AsO2 [#62], two-dimensional (2D) nanosheet, 2 layers
functional: HSEsol
CBM depth below vacuum: 4.64 eV